monoclinic HfO<sub>2</sub> in P2<sub>1</sub>/c, F-on-O substitution neighboring a F-on-O substitution (FO–FO), charge 0, on the O site with 3 Hf at 2.04 to 2.14 Å, atom: F with 3 Hf at 2.20 to 2.29 Å, 1 F at 2.27 Å and 5 O at 2.55 to 2.77 Å, part of the defect / r2SCAN / ground-state Bader charge of F -0.82 e